Computed values

| formula | space group | system | method | remark | result | experimental value |
|---|---|---|---|---|---|---|
| Ti8Mo4CN3 | P-3m1 | at 16 GPa | DFT-PBE | - | average DOS within approximately ±0.4 eV of the Fermi level 0.827 states/eV per atom | - |
| Ta3Co8Al | R3m | at 15 GPa | PW91 | - | average DOS within approximately ±0.4 eV of the Fermi level 1.266 states/eV per atom | - |
| Sn$_{6}$Cu$_{5}$Co | P$\bar{3}$m1 | under uniaxial strain of +1% in the [1$\bar{1}$00] direction | DFT-PBE | - | average DOS within approximately ±0.4 eV of the Fermi level 0.462 states/eV per atom; strain energy per atom 0.386 meV/atom; stress along the uniaxial loading direction (positive for tension) 0.720 GPa | - |
| Pd$_{6}$PtFe$_{7}$ | P4/mmm | - | MS2 | - | average DOS within approximately ±0.4 eV of the Fermi level 0.617 states/eV per atom; spin polarization ratio near the Fermi energy -54.07 %; largest single-site spin moment (m$_{max}$) 3.059 μ_B | - |
| magnetite (Fe$_{3}$O$_{4}$) | - | pressure: 4 GPa | DFT-PBE | - | average DOS within approximately ±0.4 eV of the Fermi level 0.442 states/eV per atom; spin polarization ratio near the Fermi energy -74.29 %; largest single-site spin moment (m$_{max}$) 3.341 μ_B | Fe3O4 (Fd-3m) at ambient pressure: ordered moment 3.6 μB (single crystal, for Fe, 298 K, B (octahedral) site, possibly 1.2% Ti, room temperature uncertain) |
| TiSiTaC$_{3}$ | C222 | - | PW91 | doubtful | average DOS within approximately ±0.4 eV of the Fermi level 0.465 states/eV per atom | - |
| CuCo$_{7}$Nb$_{4}$ | P2/m | under uniaxial strain of +1% in the [001] direction | DFT-PBE | - | average DOS within approximately ±0.4 eV of the Fermi level 1.531 states/eV per atom; strain energy per atom 0.923 meV/atom; stress along the uniaxial loading direction (positive for tension) 2.240 GPa | - |
| Ga$_{4}$Mn | Im$\bar{3}$m | +2.4% isotropic strain within the (001) plane | DFT-PBE | doubtful | average DOS within approximately ±0.4 eV of the Fermi level 0.354 states/eV per atom | - |
| RhMnSb$_{6}$ | C2/m | - | DFT-PBE | - | average DOS within approximately ±0.4 eV of the Fermi level 0.440 states/eV per atom; spin polarization ratio near the Fermi energy -77.50 %; largest single-site spin moment (m$_{max}$) 2.121 μ_B | - |
| In$_{7}$Cu$_{2}$Ag$_{2}$Au | P2 | ε$_{biax}$ = -3% in the (001) plane, all other strains zero | DFT (LDA) | - | average DOS within approximately ±0.4 eV of the Fermi level 0.355 states/eV per atom | - |
| W$_{3}$TaS$_{2}$Se$_{6}$ | Pm | uniaxial [001] strain of +1.5%, laterally clamped | GFN1-xTB (tight binding) | - | average DOS within approximately ±0.4 eV of the Fermi level 0.276 states/eV per atom; strain energy per atom 0.882 meV/atom; stress along the uniaxial loading direction (positive for tension) 1.018 GPa | - |
| Ni$_{7}$Si$_{4}$ | P$\bar{6}$m2 | - | revPBE | - | average DOS within approximately ±0.4 eV of the Fermi level 0.481 states/eV per atom | - |